Calculations on HfCl4 adsorbed on a full inhibitor layer of butanethiol (bound by BuSH + OH* → C4H9S* + H2O; 3.0 per nm²), less one molecule per cell, on hydroxylated m-ZrO2(-111) surface (4.5 bridging OH/nm²) (1.33 nm² surface unit cell, gas-phase pressure of 10 Pa) with transition-state theory on r2SCAN+rVV10 (remark: not checked against measurements; with estimated vibrations) yield a log10 of the equilibrium fractional coverage by the intact molecule at 250 °C, ignoring reactions of 0.0.
Calculations on the V_Sc–Cl complex in ScAl (Pm-3m) (1 Al and 4 Sc around Cl, a single Al shifted from its regular site to one normally occupied by Sc, counting the energy to form the vacancy, Cl uptake from HCl giving off H2, removed Sc placed in a pure Sc reservoir) with RPBE on rescaled r2SCAN geometries (remark: not checked against measurements) yield a solution energy E_sol excluding zero-point energy of 2.15 eV and a ZPE-corrected solution energy (ZPE from r2SCAN) of 2.15 eV.
With r2SCAN+rVV10, we obtain for RuAl(110) slab, initially bare, with O surface coverage of 16.0 atoms per square nanometre (surface unit cell of 1.00 nm²) (remark: a rebuilt layer, which a real surface needn't reach; r2SCAN+rVV10's magnetism here may be an artefact) a mean atoms-in-molecules (AIM) charge on added O attached to 3 Al and sitting more than 0.6 Å below the highest of them of -1.75 e and an average distance between added O and its bonded Al neighbors (3 in all, at least one more than 0.6 Å above it) of 1.808 Å.
Calculations on the N_O defect in a-In-Ga-O (In/Ga = 1/2) (avg. over sites) with HSE06 (remark: a learned potential made the glass; not checked against measurements, and a related check on crystals missed) yield an energy of reaction of ½N2 with the oxygen vacancy of charge 0 to give a filled site of charge -1 (Fermi level at the bottom of the conduction band, negative if energetically favourable) of -0.15 eV and an energy of reaction of ½N2 with the oxygen vacancy of charge +2 to give a filled site of charge -1 (Fermi level at the bottom of the conduction band, negative if energetically favourable) of -0.54 eV.
Calculations on the isolated neutral Fe–Sb diatomic system (interaction energy as a fraction of the bare internuclear repulsion, lowest state identified) with scalar-relativistic r2SCAN (remark: not checked against measurements) yield a screening function of the repulsive pair potential at 0.3 Å of 0.131, a screening function of the repulsive pair potential at 0.35 Å of 0.103, a screening function of the repulsive pair potential at 0.4 Å of 0.0826, a screening function of the repulsive pair potential at 0.45 Å of 0.0671, a screening function of the repulsive pair potential at 0.5 Å of 0.0540 and a screening function of the repulsive pair potential at 0.6 Å of 0.0345.
Calculations on Mn at the Σ5 (310)[001] symmetric tilt grain boundary in fcc Rh (substituting for Rh, 4.38 solute atoms per nm²) with LDA + Landauer transport (remark: the same calculation in r2SCAN missed its lab check on pure metals' clean boundaries; the solute changed the boundary's structure; what a magnetic solute adds depends strongly on the functional; may not be converged) yield an AR_↑ of 1.22 fΩ m² and a RA of the spin-down channel alone of 1.03 fΩ m².
With r2SCAN, we obtain for a Si dangling bond (backed by three C) near the interface of nitrided SiO2 on the polar faces of 4H-SiC (0.7 Å into the 4H-SiC from interface 1, the Si face, (0001), of 4H-SiC against nitrided SiO2, total charge 0, reaction: Si• + H2O → Si-OH + H) (remark: one path at one site in one model; the bonds that change differ from those named; only H's modes are counted; not checked against measurements) a zero-point energy of the transition state minus that of the reactant state, with hydrogen of -0.228 eV, a forward-barrier shift from zero-point motion with deuterium of -0.161 eV, a ΔZPE of the reverse barrier with hydrogen of 0.023 eV, a ΔZPE of the reverse barrier with deuterium of 0.016 eV, a zero-point energy correction to the reaction energy, with hydrogen of -0.251 eV and a zero-point vibrational energy (ZPVE) correction to the energy of reaction, deuterium case of -0.177 eV.
Calculations on an In atom (bonded to 6 O at 2.13 to 2.27 Å) (the higher in coupling of 2 such) in amorphous phase of In-Ga-Zn-O with 5:1:3 cation stoichiometry (melt-quench model no. 2, without defects) with HSE06 on r2SCAN geometries (remark: such values missed their lab check, which had only other elements; a learned potential made the glass) yield a ¹¹⁵In quadrupolar coupling constant C_Q of 131 MHz.
Calculations on e + TaOF2 → O + TaF2+ + 2e (dissociative ionization, gas phase) with ωB97M-V//ωB97X-D3(BJ) (remark: not checked against measurements) yield a thermochemical threshold at 0 K of 15.93 eV.
With transition-state theory on RPBE-D3(0) on r2SCAN+rVV10 geometries, we obtain for an individual S atom on a suspended single-layer h-BN membrane with an isolated nitrogen monovacancy (the relaxed defect's two sides differ, and one is called the upper) (remark: not checked against measurements; only between two bound sites, not for getting free; leaving the opening costs more; rough, by a factor of ten or more; no tunnelling) a log10 of the rate of crossing the barrier through the sheet in s⁻¹ (from where it lands from above, 25 °C) of -23.4 and a log10 of the rate of crossing the barrier through the sheet in s⁻¹ (from where it lands from above, 400 °C) of -3.4.
Calculations on As incorporated on the B sublattice (As_B) in h-BN (optimal growth conditions for doping, As at 0 eV and B at -1.77 eV on a chemical-potential scale where the pure elements are 0) with r2SCAN+rVV10 with HSE06 band edges (remark: not converged with the cell's size; an unsure finite-size correction; not checked against measurements) yield a charge-state +2 formation energy (EF at the VB maximum) of 2.08 eV.
Calculations on rutile TiO2 with 2 Al for Ti and 1 O vacancy in 16 formula units (lowest arrangement found, (101) film strained 50% of the way to the lattice of SnO2, space group P1) with r2SCAN+rVV10 (remark: not checked against measurements; the rutile cell can't hold a distortion that may lower it; for one orientation of the dopants) yield a deformation energy vs. the unstressed lattice of 34.7 meV per formula unit, a ⟨σ∥⟩ (tension positive) of 7.1 GPa, an in-plane strain imposed via the basal lattice parameter (positive = tensile) of 1.96 % and an in-plane epitaxial strain applied through c (positive for tension) of 4.43 %.
Calculations on one impact of a neutral 5 eV F atom on rearranged form of amorphous SiO2 with F (incident along the normal, aimed at a point 0.1 Å from the highest Si atom, on a line that passes 0.89 Å from F 0.8 Å above the top and 0.10 Å from Si 0.4 Å below the top, slab at 0 K) with r2SCAN molecular dynamics (remark: one trajectory, not a mean; a learned potential made the glass) yield a kinetic energy of the remaining atoms at the end of the simulation (236 fs) of 2.90 eV, a ΔE_pot(t_end = 236 fs) of 1.45 eV and a cumulative energy removed by heat-bath damping at the end of the run (t = 236 fs) of 0.61 eV.
With r2SCAN+rVV10//rev-vdW-DF2, we obtain for SiClCH2CHCH2 on the Si-terminated (111) surface of CoSi2 (remark: the same calculation in rev-vdW-DF2 missed its lab check) a ΔEf [CH4(g)/SiH4(g)/HCl(g)/H2(g) reference] of 0.89 eV.
With HSE06 (partly with r2SCAN force constants) + T-matrix and Boltzmann transport, we obtain for V on In's site in zinc-blende InP (F-43m) (neutral, 2 unpaired electrons, 1e20 defects/cm³) (remark: the same calculation in r2SCAN missed its lab check; leaves out scattering by the defect's spin or reorientation) a decrease in the lattice contribution to the thermal conductivity at 300 K of 48 % and a 300 K thermal resistivity rise due to defects of 13 m K/kW.
With HSE06-D3(BJ)//r2SCAN+rVV10, we obtain for the reaction [CH3O3S]* + Hf(NMe2)4 → NMe2* + [CH3O3S]Hf(NMe2)3 (Hf(NMe2)4 = tetrakis(dimethylamido)hafnium) at a full inhibitor layer of methanesulfonic acid (bound by MeSO3H + NH2* → CH3SO3* + NH3; 3.4 per nm²) on non-crystalline Si3N4 with 4.3 surface NH2 and 4.3 surface NH per square nanometer (1.16 nm² surface unit cell) (remark: not checked against measurements; its edge-sharing tetrahedra may be unusually reactive; one patch of a glass that a learned potential made; the slab has a lower form) a reaction energy with the products still adsorbed, referenced to the separated reactants of -1.36 eV and a ΔE_rxn (separated reactants → separated products) of -0.43 eV.